formula & system & theory & remark & result \\
\hline
m-ZrO$_2$ & zinc substitutional on zirconium, charge -1, spin 1/2, about C1 symmetry, nucleus: Zr with 7 O at 2.08 to 2.20 Å, 2.08 Å from the atom with the most spin & hybrid DFT (HSE06) & this charge is never the stable one; the isotropic part lacks core polarization & axial ⁹¹Zr hyperfine coupling b (A∥ = a + 2b) -0.45 MHz \\
a-InGaZnO$_4$ obtained at a quenching rate of 3 K ps⁻¹ & O atom (of a hydroxyl; neighbours Ga at 1.85 Å (which has 4 O), Ga at 2.14 Å (5 O); H at 0.992 Å; 0.99 Å from the defect) at interstitial H (charge +1; as a hydroxyl; nearest metals Ga at 2.3 Å, Ga at 2.6 Å, In at 2.8 Å, In at 3.1 Å and In at 3.1 Å) & LAK with a full core hole on r2SCAN geometries & such values missed their lab check; a learned potential made the glass & shift of the onset of the O K-edge absorption (relative to the same atom without the defect) 1.40 eV; shift of the centroid of the O K-edge absorption (relative to the same atom without the defect) 0.80 eV \\